Crystal	System	Theory	Remark	Result
substitutional Hf on the Ni site at the NiSi(101)/Si(111) interface	sheet concentration of 1.95×10¹⁴ atoms/cm²	r2SCAN meta-GGA	another sort of site lies lower; a lone dopant may differ; an idealized interface; this method failed its lab check	energy change on moving the impurity from the main interface site to a substitutional site in the silicon interior 3.30 eV; energy difference ΔE (Ni site in the 2nd NiSi atomic plane minus main interfacial site) 0.00 eV; energy at the Ni site in bulk NiSi relative to the main interface site 2.11 eV; energy at the Si site in bulk NiSi relative to the main interface site 1.24 eV
C54-TiSi₂(010)/Si(001) interface with Ni substituted for Ti	sheet concentration of 1.35×10¹⁴ atoms/cm²	r2SCAN meta-GGA	another sort of site lies lower; the contact is strongly strained; an idealized interface; this method failed its lab check	interstitial impurity energy in bulk C54-TiSi₂ relative to the main interface site 0.40 eV
magnesium substituted for gallium or indium at the interface between In₀.₅Ga₀.₅As and the InP(001) substrate	sheet concentration of 1.43×10¹⁴ atoms/cm²	r2SCAN meta-GGA	-	energy at the In site in bulk InP relative to the main interface site 0.13 eV; relative energy ΔE (substituting for In in InP atomic layer 7, main interface site = 0) 0.12 eV; E_rel (replacing In, InP atomic layer 3, ref. main interface site) 0.03 eV; energy on the In site in the first atomic layer of InP relative to the main interface site 0.00 eV; energy difference ΔE (Ga site in the 2nd In₀.₅Ga₀.₅As atomic plane minus main interfacial site) 0.01 eV; energy at the In site in bulk In₀.₅Ga₀.₅As relative to the main interface site 0.04 eV
carbon substituted for arsenic or phosphorus at the interface between In₀.₅Ga₀.₅P and the GaAs(001) substrate	sheet concentration of 1.56×10¹⁴ atoms/cm²	HSE06 hybrid DFT	-	energy at the As site in bulk GaAs relative to the main interface site -0.02 eV; E_rel (replacing As, GaAs atomic layer 3, ref. main interface site) 0.00 eV; energy on the As site in the first atomic layer of GaAs relative to the main interface site 0.00 eV; energy at the P site in bulk In₀.₅Ga₀.₅P relative to the main interface site 0.25 eV
S in place of As or P at the interface of In0.5Al0.5As on InP(001)	1.43×10¹⁴ per cm²	HSE06 hybrid DFT	-	energy at the P site in bulk InP relative to the main interface site 0.00 eV; energy difference ΔE when replacing P in the fourth InP atomic layer, measured from the main interface site 0.00 eV; energy difference ΔE (P site in the 2nd InP atomic plane minus main interfacial site) 0.00 eV; energy at the As site in bulk In₀.₅Al₀.₅As relative to the main interface site 0.06 eV
TiN(001)/In₀.₅Ga₀.₅As(001) interface with Ge substituted for Ga or In	sheet concentration of 1.44×10¹⁴ atoms/cm²	r2SCAN meta-GGA	an idealized interface; this method failed its lab check on Si and Ge	energy difference ΔE (In site in the 2nd In₀.₅Ga₀.₅As atomic plane minus main interfacial site) 0.14 eV
substitutional Ru on the Ti site at the C49-TiSi₂(010)/Si₀.₅Ge₀.₅(001) interface	sheet concentration of 1.62×10¹⁴ atoms/cm²	HSE06 hybrid DFT	an idealized interface; the same calculation in r2SCAN failed its lab check	E(X_Ti, second atomic layer, C49-TiSi₂) − E(main interface site) 0.00 eV; E(X_Ti, bulk C49-TiSi₂) − E(main interface site) 1.90 eV
C54-TiSi₂(111)/Si(001) interface with Zr substituted for Ti	sheet concentration of 1.12×10¹⁴ atoms/cm²	HSE06 hybrid DFT	an idealized interface; the same calculation in r2SCAN failed its lab check	ΔE(X_Ti, layer 2 of C54-TiSi₂), referenced to the main interface site 0.00 eV; impurity energy on the titanium sublattice deep inside the C54-TiSi₂ layer, measured from the main interface site 0.78 eV
F interstitial at the rough Si(001)/SiO₂ interface	sheet concentration of 1.69×10¹⁴ atoms/cm²	HSE06 hybrid DFT	another sort of site lies lower; energies inside the insulator are largely the cost of charging the slab; a lone dopant may differ; an idealized interface; this method failed its lab check	relative energy of an interstitial in bulk silicon (main interface site as zero) 1.74 eV; energy difference, interfacial interstitial minus principal interface site 0.00 eV; relative total energy with the impurity replacing an interfacial O atom, main interface site as zero -0.17 eV
Ge segregated at the SiO₂/Si(001) interface on the Si site, roughened interface model	sheet concentration of 1.69×10¹⁴ atoms/cm²	r2SCAN meta-GGA	energies inside the oxide are probably several eV too high; an idealized interface; this method failed its lab check	energy at the O site in bulk SiO₂ relative to the main interface site 3.28 eV
substitutional C on the Si site at the C54-TiSi₂(010)/Si(001) interface	sheet concentration of 1.35×10¹⁴ atoms/cm²	r2SCAN meta-GGA	another sort of site lies lower; the contact is strongly strained; an idealized interface; this method failed its lab check	energy change on moving the impurity from the main interface site to a substitutional site in the silicon interior 1.01 eV; energy change on moving the dopant from the main interface site to the Si lattice site in the seventh atomic layer on the Si side 0.97 eV; dopant energy on the Si lattice site in the third Si atomic layer from the interface, relative to the primary interface site 0.57 eV; energy difference ΔE (substitutional site in the 2nd Si atomic plane minus main interfacial site) 0.00 eV; relative energy E_rel on a lattice site in the 1st atomic plane of Si (main interface site taken as zero) 0.70 eV; energy difference, interfacial interstitial minus principal interface site -0.33 eV
bismuth occupying Ge or Si lattice sites at the interface of Si₀.₅Ge₀.₅ on (110)-oriented silicon	sheet concentration of 1.19×10¹⁴ atoms/cm²	HSE06 hybrid DFT	the alloy is an ordered stand-in	energy change on moving the impurity from the main interface site to a substitutional site in the silicon interior -0.01 eV; dopant energy on the Si lattice site in the third Si atomic layer from the interface, relative to the primary interface site 0.01 eV; energy on the Ge site in the first atomic layer of Si₀.₅Ge₀.₅ relative to the main interface site 0.00 eV; energy at the Ge site in bulk Si₀.₅Ge₀.₅ relative to the main interface site 0.02 eV